Within r²SCAN+rVV10, a bilayer of SnSSe (Se-Sn-S from the bottom) on ZrSe2 midway between AbC AbC and AbC BcA stacking (sites lettered from the bottom, anions in capitals, strained to a common lattice) (remark: not checked against measurements) is found to have an interlayer sliding energy measured from the AbC AbC registry of 21.50 meV per unit cell, an interlayer separation measured between the facing planes of atoms of 3.254 angstrom and a potential step ΔV (upper minus lower vacuum) of -287.3 mV. Within PBEsol, Cl diffusion along the coincidence interface of Mo(110) with N-terminated wurtzite AlN(000-1) (matched at 6:5 surface cells, rotated by 19.5°, AlN strained by 1.4% and -0.6%) (remark: the same calculation in r2SCAN missed its lab check; an idealized interface) is found to have a segregation energy relative to the most stable site in bulk Mo (negative = favourable) of -2.47 eV. Within HSE06-D3(BJ)//r²SCAN+rVV10, the reaction SiH3(NiPr2) → SiH3* + NiPr2* (dissociative adsorption) on clean GaAs(110) (1.35 nm² cell) (remark: not checked against measurements) is found to have a ΔE_ads before reaction (negative if bound) of -1.00 eV, a reaction energy with the separated reactants as the zero of energy, to the product of -0.70 eV and a reaction energy for the lowest-energy site found, from separated reactants to product of -0.75 eV. Within HSE06 ΔSCF, a Si atom (bonded to 3 C at 1.84 to 1.85 Å and 1 F at 1.84 Å; bonded to the added F; 0.9 Å into the 4H-SiC from the interface at the Si face (0001) of 4H-SiC) at an O vacancy with added F (charge +1; 0.9 Å into the amorphous SiO2 from the interface at the Si face (0001) of 4H-SiC) in a stack of SiO2 on polar 4H-SiC surfaces (remark: atoms' shifts narrowly missed their lab check; one small model of the interface; the frozen core made Si's shifts 12% too large in test molecules) is found to have a Si 2p core-level shift relative to the mean binding energy inside defect-free 4H-SiC of 1.97 eV. Within binary-encounter-Bethe (BEB) theory on G0W0 levels//ωB97X-D3(BJ), gaseous NbO(OMe) (name: methoxooxoniobium) (remark: not checked against measurements) is found to have a 50 eV total electron ionisation (EI) cross-section of 11.5 Å², a 70 eV total electron ionisation (EI) cross-section of 12.2 Å², a 100 eV total electron ionisation (EI) cross-section of 12.0 Å², a 200 eV total electron ionisation (EI) cross-section of 9.73 Å², a 500 eV total electron ionisation (EI) cross-section of 5.85 Å² and a 1000 eV total electron ionisation (EI) cross-section of 3.58 Å². Within r²SCAN+rVV10, the reaction Si-C + HBr → Si-Br + H-C of one molecule with one Si-C bond in hybrid organosilica glass (SiCOH) with CH2 substituted for one in four bridging oxygens (simulation cell Si32C16O48H32) (at one 1.87 Å bond picked for a low transition state, with the attacked Si bonded to 2 O and 2 C, and the leaving C to 2 H and 2 Si at angles of 108°, 108° and 120° to the bond) (remark: barely checked against measurements; the glass is a bond-switching model; probably about 0.2 eV too low, to judge by coupled cluster on molecules) is found to have a transition-state energy relative to the gas-phase molecule and pristine glass of 0.96 eV and an activation barrier ΔE‡ referenced to the molecule's most stable precursor state at the bond of 1.14 eV. Within PBEsol, the band of the Si-O stretch of OH bonded to Si (the higher in wavenumber of 2 such; one mode per cell) at the reacting site after the step O-H* + O-Hf(OH)3* → (O)2Hf(OH)2* + H2O (earlier: HfCl4 binds at O-H and loses Cl as HCl, then H2O replaces the grafted group's Cl with OH, releasing HCl (three times)) on amorphous SiO2 with 4.1 OH per nm² (1.5 nm² cell) (remark: not checked against measurements; one small patch, and a learned potential made the glass; the product may have lower forms; rough, from few k-points) is found to have an IR band intensity per simulation cell (sum over both field directions parallel to the surface) of 81 km/mol. Within r2SCAN, a Zn atom (bonded to 4 O; 3.64 Å from the defect) at interstitial H (charge -1; as a hydroxyl; nearest metals Ga at 2.3 Å, Ga at 2.3 Å, Zn at 3.0 Å, Ga at 3.0 Å and Ga at 3.1 Å) in a-GaZnO (Ga:Zn = 5:1) (remark: not checked against measurements; a learned potential made the glass; the structure isn't a minimum in HSE06; metals trap two of the electrons; without the cell's charged background, about 0.2 eV higher per unit of positive charge; with the core hole its sign may differ) is found to have a Zn 1s binding energy shift without final-state effects, relative to the Zn average in the defect-free film of 0.40 eV and a change in the atom's initial-state Zn 1s binding energy on introducing the defect of 0.13 eV. Mo((CH3)3CN)2(N(CH3)2)2 adsorbed on Mo(110) precovered with 5.7 CH3 per nm² (1.75 nm² cell) was studied in rev-vdW-DF2, where its length of the C–C bond in the adsorbed state equals 1.54 angstrom, its max. Mo-N bond length (adsorbate) equals 1.98 angstrom and its max. C-N bond length (adsorbate) equals 1.45 angstrom. the gas-phase ligand exchange MoO2(acac)2 + SiH3N(CH3)2 → MoO2(N(CH3)2)(acac) + SiH3OC(CH3)(CHC(CH3)(O)) (acac: acetylacetonate) was studied in r²SCAN-D4//ωB97X-D3(BJ) (remark: not checked against measurements), where its ΔH_rxn at 298 K equals 52.4 kJ/mol. A F_i center in nickel disilicide (NiSi2) (space group Fm-3m) (under 1 bar each of HF and H2, if no compound forms) was studied in r²SCAN+rVV10 on rescaled r²SCAN geometries (remark: not checked against measurements), where its log10 of the fluorine solubility (atoms per host atom) at 100 °C equals -36.1, its log10 of the fluorine solubility (atoms per host atom) at 400 °C equals -22.0 and its log10 of the fluorine solubility (atoms per host atom) at 800 °C equals -15.4. An O atom (bonded to 3 In and 1 Zn; 3.56 Å from the defect) at an O vacancy with one H 2.6 Å away (charge -1; as H on metal; the missing O was bonded to 3 In; the metals nearest to the vacant site are In at 1.9 Å, In at 2.2 Å, In at 2.3 Å, In at 2.9 Å and Zn at 3.2 Å) in amorphous indium gallium zinc oxide with an atomic ratio of In:Ga:Zn = 10:1:1 was studied in LAK on r²SCAN geometries (remark: such values missed their lab check; a learned potential made the glass; it may ionize in a larger cell; metals trap two of the electrons, and in HSE06 such forms are almost never as stable as charge +1), where its electric quadrupole coupling constant C_Q of the O-17 nucleus equals 3.34 MHz. Within HSE06, Pt on Si's site next to S on Si's site in diamond cubic Si (space group Fd-3m) (in its lowest form at each charge) is found to have a change in defect formation energy at -1.5% volumetric strain under hydrostatic deformation, charge state +1, Fermi level at the VBM of -40 meV, a change in defect formation energy at +1.5% volumetric strain under hydrostatic deformation, charge state +1, Fermi level at the VBM of 36 meV, a change in defect formation energy at -2% biaxial strain in the (001) plane, most favorable orientation, charge state +1, Fermi level at the VBM of -113 meV, a change in defect formation energy at +2% biaxial strain in the (001) plane, most favorable orientation, charge state +1, Fermi level at the VBM of 92 meV, a ΔE_form (-1% strain, uniaxial stress ∥ [110], q = +1, EF at VBM, most stable orientation) of -43 meV and a ΔE_form (+1% strain, uniaxial stress ∥ [110], q = +1, EF at VBM, most stable orientation) of 0 meV. CH3CHNCH3* → CH3CNCH3* + H* on the Al-terminated Ni2Al3(10-11) surface was studied in optB88-vdW//rev-vdW-DF2 (remark: the same calculation in rev-vdW-DF2 missed its lab check), where its activation barrier relative to the adsorbed reactant equals 0.57 eV and its energy of the activated complex relative to the reactant in the gas phase equals -1.82 eV. Within PBEsol, Ga on Sn's site in rutile SnO2 (space group P42/mnm) (charge +1) is found to have a smallest eigenvalue of the on-site force-constant matrix of Ga of 9.6 eV/Å², an intermediate principal on-site spring constant k_mid of gallium of 19.7 eV/Å² and a largest eigenvalue of the on-site force-constant matrix of Ga of 21.2 eV/Å². Within r2SCAN, Bi solute in tungsten (W) (space group Pm-3n) (remark: this method missed its lab check on differences between solutes) is found to have an equilibrium vacancy-mechanism diffusion activation energy Q, measured from its lowest-energy site of 6.01 eV. Within ωB97X-D3(BJ), the first-order saddle point on the gas-phase ligand-exchange pathway from RhCl3 + GeH4 to RhHCl2 + GeH3Cl (singlet path, step 1 of 2) is found to have a Rh–Cl separation for the bond that undergoes scission in the reaction of 2.22 angstrom, a Rh-Cl Mayer bond order (bond broken by the reaction) of 0.98, a Ge–H separation for the bond that undergoes scission in the reaction of 1.74 angstrom, a Ge-H Mayer bond order (bond broken by the reaction) of 0.34, a Rh–H distance (bond formed in the reaction) of 1.59 angstrom and a bond order (Mayer) of the Rh–H bond formed on going from reactants to products of 0.61. A F_i center in cubic diamond (carbon) (charge -1) was studied in HSE06 (remark: from a small supercell, whose images affect the defect strongly), where its nearest-neighbor F–C distance equals 1.27 angstrom, its interatomic distance r_F–C (2nd nearest C) equals 1.65 angstrom, its interatomic distance r(F–C) to the 3rd closest C atom equals 1.92 angstrom and its d(F–C) for the 4th–5th nearest C atoms equals 1.98 angstrom. Within r2SCAN, Ga-for-Zr substitution in amorphous Zr41Si11N48 (mean over sites) (remark: not checked against measurements; a learned potential made the glass; sites were chosen for an easy hop of the host's atom) is found to have a ΔE‡ for the hop into a neighboring Zr vacancy of 0.75 eV. Within LDA on r²SCAN+rVV10 geometries, WZ Al0.67Sc0.33N(0001) between (0001)-oriented cobalt plates with no voltage across them (8 cation planes thick, ordered alloy with zigzag chains of the rarer cation, hcp Co strained to fit the film, abrupt single-domain model) (remark: the same calculation in HSE06 missed its lab check; an electrode reconstructed) is found to have a Schottky barrier for electrons ΦBn (P away from the contact) of 1.18 eV, a Φn (P pointing toward the interface) of 1.23 eV, a hole barrier Φh at the interface with negative bound polarization charge of 1.60 eV and a depth of the valence-band maximum below the electrode Fermi level (P toward the interface) of 1.54 eV. Al on Ge's site in alpha-quartz GeO2 (space group P3121) (net spin 2 μB at charge +1 and 1 μB at charge 0, in a metastable form at charge +1) was studied in HISS, where its mass-weighted displacement ΔQ between charge states +1 and 0 equals 4.23 amu^½ Å and its largest atom displacement on changing charge state, +1/0 equals 0.34 angstrom. Within HSE06, Tc on Zr's site in monoclinic ZrO2 (space group P21/c) (charge +1, spin 1, about C1 symmetry, nucleus: Tc with 7 O at 1.92 to 2.17 Å, part of the defect and with the most spin) is found to have a net spin within the atom's Voronoi cell of 1.610 electrons, a local s-channel spin population (PAW-sphere projection) of 0.007 electrons, a l = 1 component of the spin population in the atom's PAW sphere of 0.009 electrons, a d contribution to the site's PAW-sphere spin magnetisation of 1.535 electrons and a Nf↑ − Nf↓ in the atom's PAW sphere of 0.001 electrons. Within HSE06-D3(BJ)//r²SCAN+rVV10, the etch step (*N)2HfF2 + HCl(g) → (*N)HfClF2 + *NH (HCl breaking the Hf-N back bond; once the site has reacted with 1 HF; Hf in place of the reacting Si atom; the site also has a dative bond to *NH; the site also has a dative bond to *NH2) on β-Si3N4(0001) with NH2 and NH coverages of 6.0 and 6.0 nm⁻² (1.50 nm² cell) (remark: not checked against measurements; a proton is already shared or passed in the adsorbed state) is found to have an energy of adsorption before reaction (negative = favourable) of -1.20 eV. An H atom (neighbours Ga at 1.57 Å (which has 3 O); nearest O at 2.39 and 2.70 Å) at an O vacancy holding one H (charge 0; as H on metal; the missing O was bonded to 3 Ga; nearest metals Ga at 1.8 Å, Ga at 2.1 Å, Ga at 2.3 Å, Zn at 2.8 Å and Ga at 3.1 Å) in amorphous indium gallium zinc oxide with an atomic ratio of In:Ga:Zn = 1:4:1 was studied in LAK on r²SCAN geometries (remark: not checked against measurements; a learned potential made the glass; this form is never the stable one in HSE06), where its Fermi contact term of the ¹H hyperfine interaction equals 5.0 MHz, its ¹H hyperfine coupling tensor principal component (smallest in magnitude) equals 3.6 MHz, its middle eigenvalue of the ¹H hyperfine matrix (ordered by magnitude) equals 3.7 MHz and its largest-magnitude principal value of the ¹H hyperfine tensor equals 7.8 MHz.